Calculated properties

Calculations on Ra₂LuReO₆ (Fm-3m) with DFT-r2SCAN yield a partial DOS of Ra 6d states at E_F per eV and Ra atom of 0.078, a partial DOS of Lu 5d states at E_F per eV and Lu atom of 0.15, a partial DOS of Lu 4f states at E_F per eV and Lu atom of 0.015, a partial DOS of Re 5d states at E_F per eV and Re atom of 2.41 and a partial DOS of O 2p states at E_F per eV and O atom of 0.25.
With DFT-r2SCAN, we obtain for BaPdZnIn2 (P4/nmm) an interband contribution to ε_2 at 0.5 eV of 86, an interband contribution to ε_2 at 0.75 eV of 47, an interband contribution to ε_2 at 1 eV of 36, an interband contribution to ε_2 at 1.25 eV of 29, an interband contribution to ε_2 at 1.5 eV of 24 and an interband contribution to ε_2 at 2 eV of 13.
With DFT-r2SCAN, we obtain for Pd₂AuSn₂ (P3m1) an average Bader volume of Pd of 17.6 Å³, an average Bader volume of Au of 23.0 Å³ and an average Bader volume of Sn of 19.7 Å³.
With DFT-HSE06, we obtain for AgBi₃O₆ (P2/m) a theoretical minimum vertical gap between the valence and conduction bands of 1.65 eV, a theoretical SOC-corrected band gap of 1.48 eV and a theoretical E_g^dir (with SOC) of 1.61 eV.
Calculations on Y₅Ru₁₉P₁₂ (P-62m) with DFT-r2SCAN yield a shear elastic modulus of 95.0 GPa, an elastic modulus of 249 GPa, a negative ratio of transverse to axial strain of 0.31, a theoretical density of 8.54 g cm⁻³, a bulk modulus of elasticity of 222 GPa and a universal anisotropy of 0.27.
Calculations on CoMn₂V₃(PO₄)₆ (P1) with DFT-HSE06 yield a theoretical minimum vertical gap between the valence and conduction bands of 1.36 eV.
Calculations on NiRh₂Ir (I4/mmm) with DFT-r2SCAN yield a reflectance at 450 nm of 76 %, a reflectance at 550 nm of 79 %, a reflectance at 633 nm of 79 % and a reflectance at 650 nm of 79 %.
Calculations on LaMgCuSn₂ (I-4m2) with DFT-r2SCAN yield a ratio of absorption cross-section to particle volume for a small sphere suspended in water at wavelengths of 400 to 700 nm of 14 μm²/μm³ and a ratio of absorption cross-section to particle volume for a small sphere suspended in water at wavelengths of 700 to 1350 nm of 6.1 μm²/μm³.